Calculated properties

## CO adsorbed on bare zinc-blende ZnS(110), coverage 0.82 per nm², intact
r2SCAN+rVV10 results
net Bader charge on the adsorbate: 0.03 e
vacuum level shift on adsorption: -0.29 eV

## hydroxylated monoclinic HfO2(-111), with 2.3 terminal OH, 2.3 bridging OH and 2.3 H2O per nm², reaction O-H* + Hf(NEtMe)4 → O-Hf(NEtMe)3* + HNEtMe (first ligand exchange), 1.31 nm² cell
RPBE//r2SCAN+rVV10 results
remark: not checked against measurements; includes a rearrangement of the surface; other bonds change too
adsorption energy before reaction (negative if bound): 1.02 eV

## a-InGaZnO (In:Ga:Zn = 4:1:1), O atom (of a hydroxyl; neighbours Ga at 1.91 Å (which has 4 O), In at 2.28 Å (5 O), In at 2.61 Å (6 O); H at 0.970 Å; 0.97 Å from the defect) at interstitial H (charge -1; as a hydroxyl; nearest metals Ga at 2.4 Å, In at 2.7 Å, In at 2.7 Å, In at 2.9 Å and In at 3.1 Å)
DFT-r2SCAN results
remark: not checked against measurements; a learned potential made the glass; metals trap two of the electrons, and in HSE06 such forms are almost never as stable as charge +1; includes a lasting rearrangement of the glass; without the cell's charged background, about 0.2 eV higher per unit of positive charge; with the core hole its sign may differ
initial-state O 1s binding-energy shift (relative to its element's mean in the defect-free film): 1.82 eV
initial-state O 1s binding-energy shift (relative to the same atom without the defect): 1.33 eV

## the reaction CH3NCH* → CH3NC* + H* on Al/Ru-terminated RuAl(110)
rev-vdW-DF2 results
C-H distance in the transition state (breaking bond): 1.41 Å
magnitude of the transition state's imaginary frequency (rigid slab): 654 cm-1
net Bader charge on the adsorbate in the transition state: -0.43 e
zero-point correction to the forward barrier: -0.17 eV

## gaseous SiCl2(NEt2), name: dichloro(diethylamido)silicon
G0W0@ωB97X-D3(BJ)//ωB97X-D3(BJ) results
remark: not checked against measurements
binding energy of occupied level 13 (counted from the highest, with levels of like energy grouped): 13.8 eV
binding energy of occupied level 14 (counted from the highest, with levels of like energy grouped): 13.9 eV
binding energy of occupied level 15 (counted from the highest, with levels of like energy grouped): 14.7 eV
binding energy of occupied level 16 (counted from the highest, with levels of like energy grouped): 15.2 eV
binding energy of occupied level 17 (counted from the highest, with levels of like energy grouped): 15.9 eV
binding energy of occupied level 18 (counted from the highest, with levels of like energy grouped): 16.2 eV

## amorphous SiO2 surface carrying 4.1 × 10¹⁴ OH/cm², band of the twist of CH2 bonded to C and N (mixed with the bend of OH bonded to Si; the higher in wavenumber of 2 such; one mode per cell) at the reacting site after the step O-H* + SiMe3(NC4H8) → O-SiMe2(NC4H8)* + CH4, cell covering 1.5 square nanometres
rev-vdW-DF2 results
remark: not checked against measurements; one small patch, and a learned potential made the glass; the product may have lower forms
infrared intensity (per cell, field normal to the surface): 0.2 km/mol

## atomic F on the Ru(10-11) surface, 1.5 F atoms/nm², most stable site
rev-vdW-DF2 results
height of F above the clean surface's top atoms: 1.52 Å
distance from F to the nearest Ru: 2.21 Å
Bader charge of F: -0.63 e

## 4H-carborundum, Ga_{Si}-O_{C} complex, 4H polytype, charge 0, spin 1/2, on the hexagonal site of Si and the quasi-cubic site of C, about C1 symmetry, nucleus: C with 4 Si at 1.88 to 1.89 Å, 4.58 Å from the atom with the most spin
r2SCAN on HSE06 geometries results
remark: in a test radical the isotropic part was over 25% off the all-electron value
isotropic ¹³C hyperfine coupling a: 31.3 MHz
axial ¹³C hyperfine coupling b (A∥ = a + 2b): 1.28 MHz

## SiO2 layer on the (110) surface of silicon, Si atom (bonded to 1 H at 1.51 Å, 1 O at 1.68 Å and 2 Si at 2.32 to 2.35 Å; bonded to the added H; 0.3 Å into the Si from the interface) at interstitial H (charge -1; 1.1 Å into the amorphous SiO2 from the interface) in a stack
r2SCAN ΔSCF on HSE06 geometries results
remark: atoms' shifts narrowly missed their lab check; one small model of the interface; the frozen core made Si's shifts 12% too large in test molecules
core-level Si 2p binding-energy shift (relative to the mean line inside the Si without the defect): 0.17 eV

## amorphous HfO2 on amorphous SiO2, Hf atom (bonded to 6 O at 2.01 to 2.81 Å; 2.0 Å from the defect's centre; 4.8 Å into the amorphous HfO2 from the other interface) at an O vacancy (charge 0; 5.5 Å into the amorphous HfO2 from the interface) in a stack
r2SCAN ΔSCF on HSE06 geometries results
remark: atoms' shifts narrowly missed their lab check; one small model of the interface; the frozen core made Hf's shifts 21% too large in test molecules
core-level Hf 4f binding-energy shift (relative to the same atom without the defect): -0.77 eV

## OH-terminated α-Al2O3(0001) with a bridging-OH coverage of 15.3 per nm², reaction Cr(CO)6 → Cr(CO)5* + CO (neutral ligand's displacement), cell cross-section 1.37 nm² parallel to the surface
r2SCAN+rVV10 results
length of the new Cr-O bond in the product: 2.30 Å

## a shorted capacitor of tetragonal (P4mm) PbTiO3 (001) between Rh(001) electrodes, 16 cation planes thick, ending in TiO2 below and PbO above, fcc Rh strained to fit the film, abrupt single-domain model
RPBE on r2SCAN+rVV10 geometries results
remark: not checked against measurements; carriers spilled into the film in r2SCAN+rVV10, so barriers and fields reflect a pinned band edge, not the interface; such voltages were far off in lab checks, mostly with the wrong sign
built-in voltage (top electron barrier minus bottom, at zero displacement field): 0.70 V

## pseudomorphic Si0.5Ge0.5 on Si(001), Ge atom (bonded to 1 Si at 2.43 Å and 2 Ge at 2.46 to 2.61 Å; 2.0 Å from the defect's centre; 4.9 Å into the Si0.5Ge0.5 from the interface) at a Si vacancy (charge -1; spin moment 1 μB; 3.5 Å into the Si0.5Ge0.5 from the interface) in a stack
PBEsol ΔSCF on HSE06 geometries results
remark: atoms' shifts narrowly missed their lab check; one small model of the interface
initial-state part of the Ge 2p shift (relative to the same atom without the defect): -0.11 eV

## (111) surface of silicon with every outermost atom terminated by a single hydrogen atom, etch step (*Si)GeH(OH)2 + H(g) → *Si• + GeH2(OH)2(g) (H• breaking the last Ge-Si back bond, from the Ge side), computational cell spanning 1.15 nm² in the surface plane
r2SCAN+rVV10 results
zero-point correction to the reaction energy (from the separated reactants to the separated products): 0.18 eV

## indium gallium oxide (amorphous, 2 In per 1 Ga), Ga atom (bonded to 6 O; 3.72 Å from the defect) at an O vacancy holding one H (charge +1; as H on metal; the missing O was bonded to 4 In; nearest metals In at 2.2 Å, In at 2.2 Å, In at 2.4 Å, In at 2.6 Å and In at 3.6 Å)
DFT-r2SCAN results
remark: not checked against measurements; a learned potential made the glass; without the cell's charged background, about 0.2 eV higher per unit of positive charge; with the core hole its sign may differ
initial-state Ga 1s binding-energy shift (relative to its element's mean in the defect-free film): -0.21 eV
initial-state Ga 1s binding-energy shift (relative to the same atom without the defect): 0.09 eV

## MoN (Pnma), interstitial C, another low site, C takes a site of N and pushes that atom out, C next to 1 N, host N displaced off the lattice sites, 0.52 Å from the nearest ideal N site
DFT-r2SCAN results
vibrational energy ħω of C in the fixed host (lowest of three modes): 59 meV
vibrational energy ħω of C in the fixed host (middle of three modes): 76 meV
vibrational energy ħω of C in the fixed host (highest of three modes): 139 meV

## 2H-molybdenum(IV) selenide, point defect Be_{Mo}
DFT-HSE06 results
distance from the Be atom to its nearest neighbour, Se (charge 0): 2.15 Å
displacement of the Be atom from the lattice site (charge 0): 0.83 Å
distance from the Be atom to its nearest neighbour, Se (charge -1): 2.15 Å
displacement of the Be atom from the lattice site (charge -1): 0.78 Å
distance from the Be atom to its nearest neighbour, Se (charge -2): 2.16 Å
displacement of the Be atom from the lattice site (charge -2): 0.74 Å

## orthorhombic TiSi (titanium monosilicide) (Pnma), silicon vacancy migration, diffusion of a constituent element, unit-cell lengths b < c < a
DFT-r2SCAN results
relaxation volume (in the lowest state): -3.4 Å³
relaxation volume (at the transition state): 4.5 Å³

## indium zinc oxide (amorphous, 1 In per 5 Zn), O atom (bonded to 4 Zn; 2.49 Å from the defect) at an O vacancy (charge +2; the missing O was bonded to 1 In and 3 Zn; nearest metals Zn at 2.2 Å, In at 2.3 Å, Zn at 2.3 Å, Zn at 2.5 Å and Zn at 3.3 Å)
HSE06 on r2SCAN geometries results
remark: such values missed their lab check; a learned potential made the glass
quadrupole coupling C_Q of ¹⁷O: 1.47 MHz

## SiH3F adsorbed at the Si-terminated ZrSi2(021) surface, indexed with c < a < b
optB88-vdW//rev-vdW-DF2 results
remark: the same calculation in rev-vdW-DF2 missed its lab check on binding energies
harmonic free energy of adsorption at 10 Pa (200 °C): 0.64 eV
harmonic free energy of adsorption at 10 Pa (300 °C): 0.87 eV
harmonic free energy of adsorption at 10 Pa (400 °C): 1.09 eV

## m-ZrO2(010) with TiN(001) top and bottom electrodes and 5.5 additional O atoms per nm², N atom (bonded to 6 Ti at 2.09 to 2.14 Å; 3.1 Å from the defect's centre; 4.3 Å into the electrode from the electrode's outer plane) at an N vacancy (4.3 Å into the electrode from the electrode's outer plane) in a stack
PBEsol ΔSCF on r2SCAN geometries results
remark: atoms' shifts narrowly missed their lab check; one small model of the interface
core-level N 1s binding-energy shift (relative to the same atom without the defect): 0.13 eV
initial-state part of the N 1s shift (relative to the same atom without the defect): 0.09 eV
final-state (screening) part of the N 1s shift (relative to the same atom without the defect): 0.04 eV

## aqueous acid attack by H3O⁺ on cluster-modeled ZrO2 (Zr(OH)F2-OZr(OH)3) with hydrolytic Zr-O bond rupture, 1 M etchant, +3 explicit H2O, hydrolytic cleavage
PBE0-D3(BJ)/SMD//B3LYP-D4 results
remark: this method missed its lab check; the metal has fewer neighbors than in many solids, so may react far more easily than its film; the metal may hold too few waters; ωB97M-V's barriers on metals are below measured ones; forms with a further bridge, which can be much lower, were left out
Gibbs energy barrier at 25 °C (largest rise from the reactants or any minimum reached first): 50.3 kJ/mol
log10 of the Eyring rate per bond in s⁻¹ (25 °C, 1 mol/L of etchant): 4.0

## interstitial C atom close to the interface between SiO2 and 4H-SiC(1-100), host: amorphous SiO2, depth from interface 2: 1.0 Å, coordination at charge +2: 1 C + 3 Si, at charge -2: 1 C + 2 Si
TASK results
remark: one site in one model; one charge is only metastable; not converged with the cell's size; its depth differs with its charge; the same calculation in HSE06 missed its lab check
transition level above valence band of 4H-SiC (-1/-2): 3.28 eV

## pristine (110) surface of rutile SnO2, ordered monolayer of the phosphonic acid C6H2F5O3P (R-PO(OH)2 → RPO3H* + H*, R = pentafluorophenyl, H* on a surface anion), molecules packed at 2.33 per nm², 1 to a cell
BEEF-vdW on rev-vdW-DF2 geometries results
remark: not checked against measurements; sensitive to the slab's thickness; protons moved, so the layer isn't quite the equation's product
reaction energy per molecule (from the uncoated surface and the gas, negative if favourable): -3.42 eV

## bare (111) slab of bixbyite-phase In2O3, surface In atom (bonded to 5 O, and to Cl of the adsorbate; 0.8 Å below the adsorbate-free surface's top heavy atom; one of 2 alike) beside reacted SiH2Cl2 (split into ClH2Si (on O) and Cl (on In)), at a coverage of 0.56/nm²
HSE06 ΔSCF on r2SCAN+rVV10 geometries results
remark: its lab check passed, but had no case like this; other products may be lower
core-level In 3d5/2 binding-energy shift (relative to the substrate's own line): -0.05 eV

## a-InGaZnO (In:Ga:Zn = 1:3:2), In atom (with a share of the trapped electrons; neighbours O at 2.15, 2.16 and 2.35 Å; nearest metal Ga at 2.74 Å; 1.79 Å from the defect) at an O vacancy (charge 0; the missing O was bonded to 1 In and 2 Ga; nearest metals Ga at 1.8 Å, In at 1.8 Å, Ga at 2.8 Å, Ga at 3.3 Å and Zn at 3.3 Å)
LAK ΔSCF on r2SCAN geometries results
remark: not checked against measurements; a learned potential made the glass
core-level In 3d binding-energy shift (relative to its element's mean in the defect-free film): -0.26 eV

## Pd(C3H2O4)2²⁻ (aq), square planar, singlet, ligand bound by 4 carboxyl O; ligand, in any protonation state: malonate
ωB97M-V/SMD//B3LYP-D4 with no outer waters results
HOMO energy: -9.581 eV
LUMO energy (may be a diffuse state): 0.475 eV
continuum solvation energy: -701.2 kJ/mol
dipole moment (about the center of mass): 5.25 D

## sinoite (disilicon dinitride oxide), C_{N}-N_{O} complex, charge -1, spin 1/2, about C1 symmetry, nucleus: Si with 4 N at 1.62 to 1.77 Å, 4.38 Å from the atom with the most spin
r2SCAN on HSE06 geometries results
net spin on the atom (in its Voronoi cell): 0.011 electrons

## cubic yttrium sesquioxide (Ia-3), O_{i}-O_{i} complex, charge +1, spin 1/2, about C1 symmetry, nucleus: O with 1 O at 1.32 Å and 2 Y at 2.30 to 2.32 Å, part of the defect and with the most spin
DFT-HSE06 results
net p spin on the atom (in its PAW sphere): 0.462 electrons

## reaction Al(N(CH3)2)2(acac)* → Al(N(CH3)2)(acac)* + N(CH3)2* on Al/Cu-terminated θ-CuAl2(101), acac: acetylacetonate
RPBE//rev-vdW-DF2 results
remark: this method puts whole depositions too far uphill
reaction energy (each species adsorbed separately): -0.09 eV

## anatase-based superlattice with TiO2 and SnO2 layers parallel to the (001) plane, repeat unit of 2 then 1 cation planes, zero applied stress, space group I41/amd, ideal anatase parent-cell axes, a ≤ b
r2SCAN+rVV10 results
remark: this method missed its lab check
soft-mode frequency along a: 121 cm-1
soft-mode frequency along b: 121 cm-1
soft-mode frequency along c: 399 cm-1
soft-mode share of the ionic permittivity along a: 0.49
soft-mode share of the ionic permittivity along b: 0.49
soft-mode share of the ionic permittivity along c: 0.88

## bare rhodium (111) substrate, band of the C-O stretch of CO bonded to Ni (one mode per cell) at the reacting site after the step Ni(CO)4 → Ni(CO)3* + CO*, cell covering 1.0 square nanometres
r2SCAN+rVV10 results
remark: such values missed their lab check in r2SCAN+rVV10; the product may have lower forms
harmonic wavenumber: 2151 cm-1